First-principles data

Pca2_1 ZrO$_{2}$ (101) slab in vacuum (8 cation layers), polar axis ∥ c, adsorbate-free by HSE06 on r2SCAN+rVV10 geometries (remark: not checked against measurements) -> bulk energy of the parent phase with respect to monoclinic P21/c bulk 62.7 meV per cation